DFT results

PBE+D3(BJ) predicts that SiGe5N8 in Pm (-3% biaxial strain in the (010) plane) has an electron band mass of 0.33 m₀.

TPSS predicts that OP2Si2 in Cmc2_1, orthorhombic (+2% (001) biaxial strain) has an electron band mass of 0.48 m₀.

WC gives alpha-BiNbO4 an electron band mass of 0.92 m₀.

DFT (r2SCAN) gives MgO2Sn in P4mm, tetragonal an electron band mass of 0.50 m₀.

DFT (PBE) predicts that CdLaO4Y in I4mm, tetragonal has an electron band mass of 0.68 m₀.

DFT (PBE) gives InO3Sc in C2/m, monoclinic (+3% equibiaxial strain in (010), other strain components zero) an electron band mass of 0.40 m₀.

DFT (PBE) gives CuMnO2 in P-1, triclinic (uniaxially strained by +1.5% along [001]) an electron band mass of 0.95 m₀.

TPSS gives a two-dimensional structure of BiInSnTe4 an electron band mass of 0.27 m₀.

PBE+D3(BJ) predicts that CuF2H2Lu in R3m, rhombohedral (remark: doubtful) has an electron band mass of 0.54 m₀.

DFT (PBEsol) gives ordered Hg0.5Zn0.5S0.75Se0.25 in P3m1, trigonal an electron band mass of 0.06 m₀.

DFT (r2SCAN) gives CdZn3O4 in Amm2 (on the lattice of MgZn3O4) an electron band mass of 0.17 m₀.

DFT (PBEsol) gives LuO8ScTa2 in P2, monoclinic (-2.25% equibiaxial strain in (001), other strain components zero) an electron band mass of 1.21 m₀.

PW91 gives Br6K3Mo in Fm-3m, cubic (remark: doubtful) an electron band mass of 1.75 m₀.

DFT (r2SCAN) gives GeSbScSe5Sn in P3m1, trigonal (+2% (0001) biaxial strain) an electron band mass of 0.34 m₀.

DFT-LDA predicts that CsBa2PI2 in P-6m2 (+1.12% shear strain between [0001] and [11-20]) has an electron band mass of 0.37 m₀.

optB88-vdW gives ordered SrHf0.5Zr0.5O3 in Pmm2, orthorhombic (under 9 GPa pressure) (remark: doubtful) an electron band mass of 0.49 m₀.

DFT (r2SCAN) predicts that SnSi6C7 in R3m has an electron band mass of 0.39 m₀.

DFT (PBE) predicts that BiCl2F2Na in P4mm, tetragonal has an electron band mass of 0.40 m₀.

rev-vdW-DF2 gives ordered GeS0.25Se0.75 in Pm, monoclinic (-1% (001) biaxial strain) an electron band mass of 0.22 m₀.

optB88-vdW predicts that ordered Na0.5Li0.5MgF3 in Amm2, orthorhombic has an electron band mass of 0.57 m₀.

DFT (PBEsol) predicts that ordered Ge0.1Si0.9 in Imm2, orthorhombic (remark: doubtful) has an electron band mass of 0.25 m₀.

DFT (PBE) gives InN2Y in R-3m, rhombohedral an electron band mass of 0.17 m₀.

RPBE predicts that Pb2HfTiO6 in Amm2 (remark: doubtful) has an electron band mass of 1.10 m₀.

DFT (PBE) gives ordered In0.75Al0.125Ga0.125Se in Amm2, orthorhombic (in the unit cell of In6AlGaTe8) (remark: doubtful) an electron band mass of 0.42 m₀.

DFT (PBEsol) gives GaNaO4Si in I2_12_12_1, orthorhombic (under 3 GPa pressure) an electron band mass of 0.40 m₀.

vdW-DF2 gives CrO3 in Ama2, orthorhombic (-3.6% equibiaxial strain in (001), other strain components zero) (remark: doubtful: the k-points may have missed a band edge, or a crossing of bands) an electron band mass of 4.55 m₀.

DFT (r2SCAN) gives O9Pb2SnZr3 in P-3m1, trigonal an electron band mass of 0.32 m₀.

DFT (PBEsol) gives BAl2As2Sb in Imm2 (remark: doubtful) an electron band mass of 0.33 m₀.

DFT (PBEsol) predicts that CdS6Zn5 in R3m, rhombohedral (uniaxially strained by +1% along [0001]) has an electron band mass of 0.16 m₀.

DFT (PBEsol) gives ordered Ge0.25Si0.75O2 in Cmmm, orthorhombic (+1.6% (001) biaxial strain) an electron band mass of 0.41 m₀.

DFT (PBEsol) gives LaFe3B4O12 in R32 (+1.5% biaxial strain in the (0001) plane, other dimensions held) (remark: not the ground state; doubtful) an electron band mass of 6.64 m₀.

DFT (PBEsol) gives ordered GeTi0.5Zr0.5O3 in P4/mmm, tetragonal an electron band mass of 0.28 m₀.